* BaBiO2I (Cmcm): r2SCAN meta-GGA hole effective mass in the heaviest direction 36.54 m_e, vertical energy spacing from the valence band edge to the next band below 0.54 eV, minimum energy separation to the next conduction band for states near the CBM 0.40 eV, minimum splitting between the top two valence bands near the VBM 0.37 eV
* CdThV2O8 (cadmium thorium vanadium oxide) (I-4m2): r2SCAN+rVV10 hole effective mass in the heaviest direction 7.10 m_e, vertical energy spacing from the valence band edge to the next band below 0.10 eV, minimum energy separation to the next conduction band for states near the CBM 0.13 eV, minimum splitting between the top two valence bands near the VBM 0.07 eV
* CsF6I (R-3): r2SCAN meta-GGA hole effective mass in the heaviest direction 18.45 m_e, vertical energy spacing from the valence band edge to the next band below 2.37 eV, minimum energy separation to the next conduction band for states near the CBM 0.07 eV, minimum splitting between the top two valence bands near the VBM 2.24 eV
* TlInF6 (thallium indium fluoride) (R-3): r2SCAN+rVV10 hole effective mass in the heaviest direction 3.84 m_e, vertical energy spacing from the valence band edge to the next band below 0.00 eV, minimum energy separation to the next conduction band for states near the CBM 5.00 eV, minimum splitting between the top two valence bands near the VBM 0.00 eV
* TiO2 (titanium oxide) (P4_2/nmc): r2SCAN+rVV10 hole effective mass in the heaviest direction 2.93 m_e, vertical energy spacing from the valence band edge to the next band below 0.00 eV, minimum energy separation to the next conduction band for states near the CBM 0.25 eV, minimum splitting between the top two valence bands near the VBM 0.00 eV [expt.: TiO2 (anatase, I41/amd): hole mass = 0.8 m_e (298 K)]
* Na2PbF6 (sodium lead fluoride) (P4_2/mnm): r2SCAN+rVV10 hole effective mass in the heaviest direction 8.28 m_e, vertical energy spacing from the valence band edge to the next band below 0.20 eV, minimum energy separation to the next conduction band for states near the CBM 0.44 eV, minimum splitting between the top two valence bands near the VBM 0.00 eV, magnitude of the exchange splitting of the conduction band edge 0.00 eV, absolute VBM offset between spin channels 0.00 eV
* LiBiMgCl6 (lithium bismuth magnesium chloride) (P312): r2SCAN+rVV10 hole effective mass in the heaviest direction 2.51 m_e, vertical energy spacing from the valence band edge to the next band below 0.64 eV, minimum energy separation to the next conduction band for states near the CBM 0.38 eV, minimum splitting between the top two valence bands near the VBM 0.54 eV
* ClF3InK (Cmcm): r2SCAN+rVV10 (remark: or more) hole effective mass in the heaviest direction 50 m_e
* HgThV2O8 (mercury thorium vanadium oxide) (I-4m2): r2SCAN+rVV10 hole effective mass in the heaviest direction 9.60 m_e, vertical energy spacing from the valence band edge to the next band below 0.12 eV, minimum energy separation to the next conduction band for states near the CBM 0.43 eV, minimum splitting between the top two valence bands near the VBM 0.03 eV
* thorutite (O6ThTi2): r2SCAN+rVV10 hole effective mass in the heaviest direction 3.77 m_e, vertical energy spacing from the valence band edge to the next band below 0.48 eV, minimum energy separation to the next conduction band for states near the CBM 0.27 eV, minimum splitting between the top two valence bands near the VBM 0.18 eV
* BeGa2I4 (beryllium gallium iodide) (P2_1): r2SCAN+rVV10 hole effective mass in the heaviest direction 2.37 m_e, vertical energy spacing from the valence band edge to the next band below 0.30 eV, minimum energy separation to the next conduction band for states near the CBM 0.18 eV, minimum splitting between the top two valence bands near the VBM 0.14 eV, magnitude of the exchange splitting of the conduction band edge 0.00 eV, absolute VBM offset between spin channels 0.00 eV
* hexagonal GaInO3: r2SCAN+rVV10 hole effective mass in the heaviest direction 4.08 m_e, vertical energy spacing from the valence band edge to the next band below 0.30 eV, minimum energy separation to the next conduction band for states near the CBM 1.93 eV, minimum splitting between the top two valence bands near the VBM 0.02 eV
* B2O6Pb3 (C2/m): r2SCAN meta-GGA hole effective mass in the heaviest direction 5.48 m_e, vertical energy spacing from the valence band edge to the next band below 0.82 eV, minimum energy separation to the next conduction band for states near the CBM 0.41 eV, minimum splitting between the top two valence bands near the VBM 0.48 eV, magnitude of the exchange splitting of the conduction band edge 0.00 eV, absolute VBM offset between spin channels 0.00 eV
* cubic perovskite O3PbZr: r2SCAN+rVV10 hole effective mass in the heaviest direction 1.61 m_e, vertical energy spacing from the valence band edge to the next band below 0.81 eV, minimum energy separation to the next conduction band for states near the CBM 1.37 eV, minimum splitting between the top two valence bands near the VBM 0.00 eV
* vacancy-ordered double perovskite Cs2SnBr6 (Fm-3m): r2SCAN meta-GGA hole effective mass in the heaviest direction 1.73 m_e, vertical energy spacing from the valence band edge to the next band below 0.00 eV, minimum energy separation to the next conduction band for states near the CBM 4.10 eV, minimum splitting between the top two valence bands near the VBM 0.00 eV, magnitude of the exchange splitting of the conduction band edge 0.00 eV, absolute VBM offset between spin channels 0.00 eV
* TlBiF8 (thallium bismuth fluoride) (P-1): r2SCAN+rVV10 (remark: or more) hole effective mass in the heaviest direction 50 m_e
* Cs2NaTlF6 (Fm-3m): r2SCAN meta-GGA hole effective mass in the heaviest direction 17.31 m_e, vertical energy spacing from the valence band edge to the next band below 0.00 eV, minimum energy separation to the next conduction band for states near the CBM 4.55 eV, minimum splitting between the top two valence bands near the VBM 0.00 eV
* O4SiTh (I4_1/amd): r2SCAN+rVV10 hole effective mass in the heaviest direction 3.60 m_e, vertical energy spacing from the valence band edge to the next band below 0.27 eV, minimum energy separation to the next conduction band for states near the CBM 0.15 eV, minimum splitting between the top two valence bands near the VBM 0.00 eV
* CsInSiO4 (Imm2): r2SCAN+rVV10 hole effective mass in the heaviest direction 21.04 m_e, vertical energy spacing from the valence band edge to the next band below 0.16 eV, minimum energy separation to the next conduction band for states near the CBM 2.31 eV, minimum splitting between the top two valence bands near the VBM 0.06 eV, magnitude of the exchange splitting of the conduction band edge 0.00 eV, absolute VBM offset between spin channels 0.00 eV